Simulation summary

VTiCN (R3m, No. 160), Fe_Ti, 1 in 7 by DFT (PBEsol) (remark: doubtful) => cell spin magnetic moment 2.689 Bohr magnetons
ordered PdAs₀.₅P₁.₅ (P1, No. 1) by DFT-LDA => bulk modulus B0 121 GPa
ordered Ca₀.₅Sr₀.₅O₂ (I422, No. 97), (100)-oriented surface, 9.7 Å film by DFT (PBE) => conduction band minimum below the vacuum level 1.35 eV
ordered ZnS₀.₈Te₀.₂ (I4̄m2, No. 119), (100)-oriented surface, 7.8 Å film by HSE06 hybrid DFT => conduction band minimum below the vacuum level 3.17 eV